Simulation summary

Crystal & Symmetry & Case & Theory & Result \\
\hline
AsLa2Se & Pmmn & Sb_As defect, 1-in-8 replacement & r²SCAN & mean density of states in a window of roughly ±0.4 eV centred on EF 0.398 states/eV per atom \\
Sr2ScNbO6 & C2/m & neutral Sr vacancy, 30-atom cell & HSE06 & calculated max. energy gap near EF 3.569 eV; calculated HOMO-LUMO energy gap ΔEHL 0.000 eV; net spin magnetization integrated over the cell 2 Bohr magnetons; highest spin moment of any atom 0.528 Bohr magnetons \\
Ti2Rh2ZnCu & C2/m & - & PET-OMat-S (machine-learned potential) & volume per atom 15 Å³/atom \\
Cl6MnRh & C2 & - & MS-PBEl & highest spin moment of any atom 3.795 Bohr magnetons \\